Calculated properties

Sn8Sb4BrCl3 (R-3m) was studied in SCAN (remark: doubtful: it includes the strain energy of another functional's geometry), where its ΔE_mix vs. R-3m Sn2SbCl and R-3m Sn2SbBr equals 2.295 meV per atom.